Formula  Symmetry  System  Method  Average nearest-neighbor distance ⟨dNN⟩ [angstrom]  Slab thickness d between the centres of the outermost atoms [angstrom]  Shortest interatomic contact [angstrom]
Mo1 Nb1 Pd2 Si2(100)  Pmn2_1  3.7 Å thick film  PBE  2.446  2.799  2.351